Simulation summary

Crystal & Space group & Case & Theory & Result \\
\hline
ScPd2Al3 & P6/mmm & - & HSE06 & density of states within about 0.2 eV of the Fermi level 0.366 states/eV per atom \\
ordered Hf2.5Zr0.5N & C2 & - & BEEF-vdW & density of states within about 0.2 eV of the Fermi level 0.713 states/eV per atom \\
MnFe3 & P4/mmm & - & PBEsol & density 8.593 g/cm³; mean distance to the nearest neighbour 2.406 Å; lattice constant a 2.766 Å; lattice constant c 5.618 Å; shortest distance from Fe to another atom 2.403 Å \\
Li5HF4 & R-3m & +4.5% (0001) biaxial strain & PBEsol & mean electron mass 0.75 electron masses \\